Crystal	Symmetry	System	Functional	Remark	Surface formation energy [J/m2]
ordered In0.5Ga0.5Bi	I-42d	(110)-oriented surface, 9.2 Å film	PET-MAD-S 1.6 (machine-learned potential)	-	0.4
Mo3W2V3	Immm	(010)-oriented surface, 4.4 Å film	r2SCAN	-	3.1
Sn4AgPd	P4/mmm	(101)-oriented surface, 7.6 Å film	HSE06	doubtful: it includes the strain energy of another functional's geometry	0.5
Ir8Hf	I4/mmm	(100)-oriented surface, 8.2 Å film	LDA	doubtful: it includes the strain energy of another functional's geometry	3.8
CaPtAl2	R3m	(11-20) surface, 6.5 Å film	PET-MAD-S 1.6 (machine-learned potential)	-	1.2
SnHgK2Se4	I-42m	(100)-oriented surface, 12.0 Å film	HISS	doubtful: it includes the strain energy of another functional's geometry	0.2
Ga3NP2	Imm2	(010)-oriented surface, 16.4 Å film	HSE06	-	0.8
Cu5AgPt4	P4/mmm	(101)-oriented surface, 8.1 Å film	EAM (force field)	-	2.2